{"compound": "Li-Mg compound LiMg", "space_group": "P-3m1, No. 164", "system": "periodic 4/4 multilayer", "method": "LAK", "N(E) within ~0.4 eV of E_F [states/eV per atom]": 0.373}
{"compound": "Mo4NiPtAg2", "space_group": "Pmm2", "system": "1 + 1 superlattice", "method": "DFT-PBE", "calculated VBM–CBM gap [eV]": 0.0}